First-principles data

formula	symmetry	case	method	remark	result	lab value
Al<sub>2</sub>NP	Pmn2<sub>1</sub>, no. 31	(001) in-plane biaxial strain of +3%	HSE06	-	calculated direct gap E<sub>g</sub>,dir 1.009 eV	-
ordered ZrTa<sub>0.5</sub>Nb<sub>0.5</sub>O<sub>4</sub>F	P2, no. 3	-	TM	-	enthalpy of mixing ΔH<sub>mix</sub> from the P2221 end members ZrNbO<sub>4</sub>F and ZrTaO<sub>4</sub>F 0.309 meV/atom	-
ScRhPd2	P4/mmm	-	HSE06	-	volume per atom 15 Å3/atom	-
K<sub>2</sub>PdH<sub>6</sub>	Fm-3m, no. 225	-	RPA@r²SCAN	-	E<sub>f</sub> -0.2 eV/atom	-
WPt<sub>2</sub>Cu	P4/mmm, no. 123	(100) in-plane biaxial strain of -0.75%	HSE06	-	calculated bandgap energy 0.0 eV	-
KNbO3	Amm2	-1.6% biaxial strain in the (010) plane	r2SCAN	-	lowest zone-center optical phonon frequency (negative if imaginary) 160.3 cm^-1; relative permittivity ε<sub>r</sub> (electronic contribution, averaged over directions) 4.913; n<sub>∞</sub> (orientational average) 2.217	unstrained KNbO3 (Amm2): electronic permittivity 4.5 (single crystal, at 1060 nm, square of refractive index at 1.06 um), refractive index 2.33 (at 633 nm)
La2CoNiS6	R-3	-	r2SCAN	-	volume per atom 19 Å3/atom	-
YScIrNi	F-43m, no. 216	-	PBEsol	-	incompressibility 131 GPa	-
ordered AgBTe<sub>1.5</sub>Se<sub>0.5</sub>	C2, no. 5	-	optB88-vdW	doubtful: it includes the strain energy of another functional's geometry	E<sub>f</sub> 0.1 eV/atom	-
barium aluminum tantalate	Fm-3m, no. 225	in the unit cell of Sr<sub>2</sub>AlTaO<sub>6</sub>	GW (G0W0@r²SCAN)	-	calculated direct gap E<sub>g</sub>,dir 5.576 eV	-
SnSiO4	P2221	-	vdW-DF3-opt1	-	calculated direct gap E<sub>g</sub>,dir 2.809 eV	-
ZrTaW<sub>2</sub>Si<sub>2</sub>	Fmm2, no. 42	-	HSE06	-	θ<sub>D</sub> from the mean sound velocity 398.4 K	-
Ca<sub>2</sub>PtAu	Amm2, no. 38	-	r2SCAN	-	E<sub>f</sub> -0.9 eV/atom	-
SrLaI<sub>5</sub>	C2/c, no. 15	-	r2SCAN	-	E<sub>f</sub> -1.9 eV/atom	-
ordered In<sub>0.6</sub>Al<sub>0.4</sub>As<sub>0.4</sub>Sb<sub>0.6</sub>	Imm2, no. 44	-	r2SCAN	-	lowest zone-center optical phonon frequency (negative if imaginary) 38.04 cm^-1; mean κ<sub>lat</sub> (T = 300 K) 11.63 W m⁻¹ K⁻¹; orientation-averaged phonon thermal conductivity at 300 K for isotopically pure material 11.71 W m⁻¹ K⁻¹	-
MgY2Ag	Fm-3m	-	PBEsol	-	elastic stiffness coefficient c<sub>44</sub> 34.19 GPa; Drude plasma energy ħω_p averaged over directions 3.416 eV; product of resistivity and electron mean free path, averaged over directions 15.15 10⁻¹⁶ Ω m²; ν (Hill average) 0.315; polycrystalline longitudinal sound velocity 4.130 km s⁻¹; polycrystalline transverse sound velocity 2.145 km s⁻¹	-
SrMoSe<sub>4</sub>	I4<sub>1</sub>/a, no. 88	-	HSE06	-	calculated bandgap energy 0.9 eV	-
Ga<sub>2</sub>AlP<sub>2</sub>Sb	I-4m2, no. 119	-	PET-OMat-S (machine-learned potential)	-	E<sub>f</sub> -0.3 eV/atom	-
Hf2RuN	Immm	-	PET-OMat-S (machine-learned potential)	-	incompressibility 155 GPa	-
ordered Mg<sub>0.4</sub>Hg<sub>0.6</sub>S<sub>0.8</sub>Se<sub>0.2</sub>	R3m, no. 160	-	PET-OMAD-S (machine-learned potential)	-	elastic stiffness coefficient c<sub>44</sub> 13.11 GPa; ν (Hill average) 0.377; polycrystalline longitudinal sound velocity 3.614 km s⁻¹; polycrystalline transverse sound velocity 1.604 km s⁻¹; θ<sub>D</sub> from the mean sound velocity 184.8 K	-
CaIn<sub>2</sub>P<sub>2</sub>	R-3m, no. 166	-	HSE06	doubtful: it includes the strain energy of another functional's geometry	E<sub>f</sub> -0.7 eV/atom	-
ordered GaP<sub>0.25</sub>As<sub>0.5</sub>Sb<sub>0.25</sub>	R3m, no. 160	-	MACE-MPA-0 (machine-learned potential)	-	volume per atom 24 Å3/atom	-
CuHfAs<sub>2</sub>	R-3m, no. 166	-	r2SCAN	-	N(E) within ~0.2 eV of E<sub>F</sub> 0.579 states/eV per atom; average band velocity magnitude at E<sub>F</sub> 5.066 10⁵ m/s	-
zinc cyanamide	R-3m, no. 166	-	LDA	without LO-TO splitting	top zone-centre optical mode 2100 cm^-1	-